Computed values

near-interfacial O_i defect in an a-HfO₂/a-InGa₃Zn₂O₈ stack, z = 3.1 Å into a-HfO₂ (z = 0 at interface 1), bonding neighbors: q = +2, 1 Hf + 2 O, and q = -2, 4 Hf by TASK (remark: one site in one model; one charge is only metastable; the glass itself may hold the carrier; the defect moves or rebonds away from this site; its depth differs with its charge; the same calculation in HSE06 missed its lab check) -> transition level above valence band of amorphous InGa3Zn2O8 (+2/+1) 0.35 eV
missing O atom with N added, near the boundary of amorphous Al₂O₃ on amorphous InGa₃Zn₂O₈, at a depth of 1.1 Å in amorphous InGa₃Zn₂O₈ from interface 1 by r2SCAN (remark: one site in one model; the glass itself may hold the carrier; the passivant doesn't stay bonded at the defect; includes a wider rearrangement of the stack; an unsure charge correction; its depth differs with its charge; the same calculation in HSE06 missed its lab check) -> transition level above valence band of amorphous InGa3Zn2O8 (+5/+4) 0.46 eV